Computed values

We ran r2SCAN-D4//ωB97X-D3(BJ) on the gas-phase dissociation SnH(NMe2) → SnH + NMe2 (remark: not checked against measurements) and found that its BDE(0 K) is 2.55 eV.